Computed values

According to rev-vdW-DF2, the transition state for diffusion of B into the Si-terminated C54-TiSi2(111) surface (axes a < b < c, 1.5 B atoms/nm², between its most stable site up to 2.15 Å deep and that 2.15 to 4.3 Å deep) (remark: the clean surface is partly reconstructed) has a perpendicular height of boron measured from the outermost atoms of the clean surface of -2.53 Å, a distance from the boron atom to its nearest silicon neighbor of 1.91 Å, a distance from the boron atom to its nearest titanium neighbor of 2.07 Å and an atoms-in-molecules (AIM) charge of boron of -1.36 e.